First-principles data

We ran CHGNet 0.3.0 (machine-learned potential) on 8H-SiC (P63mc) (-0.8% biaxial strain in the (11-20) plane) and found that its ΔE vs. the undeformed cell is 1.022 meV per atom and its average in-plane stress (σxx + σyy)/2 (tensile > 0) is -1.998 GPa.
When CoFe₅ (Amm2) (on the lattice of CoNi5) is calculated with DFT-HSE06, the electronic density of states near the Fermi level (within about 0.2 eV) is 0.429 states/eV per atom, the spin polarization near EF is -53.96 % and the maximum spin magnetic moment on a single atom is 2.987 Bohr magnetons.